Computed values

Q: What does PBEsol + transition-state theory with r2SCAN vibrations give for Ni2Si (space group Pnma, #62) (0.2 at.% excess Ni) (remark: the same calculation in r2SCAN missed its lab check on diffusion in compounds; a lower path may exist)?
A: The Arrhenius activation energy at 300 °C of the net-transport (not tracer) diffusivity of Ni (along c) is 2.32 eV, the log10 of the net-transport (not tracer) diffusivity of Ni in cm²/s at 100 °C (along c) is -32.5, the log10 of the net-transport (not tracer) diffusivity of Ni in cm²/s at 300 °C (along c) is -21.6 and the log10 of the net-transport (not tracer) diffusivity of Ni in cm²/s at 400 °C (along c) is -18.5.

Task: estimate the PBEsol + transition-state theory with r2SCAN vibrations result for Al3Ni5 (space group Cmmm, #65) (0.2 at.% excess Ni, with the a axis shorter than b) (remark: the same calculation in r2SCAN missed its lab check on diffusion in compounds; a lower path may exist).
Answer: Arrhenius activation energy at 300 °C of the net-transport (not tracer) diffusivity of Ni (along b) 2.57 eV, log10 of the net-transport (not tracer) diffusivity of Ni in cm²/s at 100 °C (along b) -35.6, log10 of the net-transport (not tracer) diffusivity of Ni in cm²/s at 300 °C (along b) -23.4 and log10 of the net-transport (not tracer) diffusivity of Ni in cm²/s at 400 °C (along b) -20.1

Task: estimate the RPBE + transition-state theory with r2SCAN vibrations result for NiSi (space group Pnma, #62) (0.2 at.% excess Ni) (remark: the same calculation in r2SCAN missed its lab check on diffusion in compounds; a lower path may exist).
Answer: Arrhenius activation energy at 300 °C of the net-transport (not tracer) diffusivity of Ni (along b) 1.11 eV, log10 of the net-transport (not tracer) diffusivity of Ni in cm²/s at 100 °C (along b) -21.6, log10 of the net-transport (not tracer) diffusivity of Ni in cm²/s at 300 °C (along b) -16.3 and log10 of the net-transport (not tracer) diffusivity of Ni in cm²/s at 400 °C (along b) -14.9

Q: What does RPBE + transition-state theory with r2SCAN vibrations give for Al3Ni (space group Pnma) (stoichiometric crystal) (remark: the same calculation in r2SCAN missed its lab check on diffusion in compounds; leaves out a mechanism that could be faster; a lower path may exist)?
A: The Arrhenius activation energy at 300 °C of the net-transport (not tracer) diffusivity of Ni (along b) is 1.82 eV, the log10 of the net-transport (not tracer) diffusivity of Ni in cm²/s at 100 °C (along b) is -26.0, the log10 of the net-transport (not tracer) diffusivity of Ni in cm²/s at 300 °C (along b) is -17.4 and the log10 of the net-transport (not tracer) diffusivity of Ni in cm²/s at 400 °C (along b) is -15.0.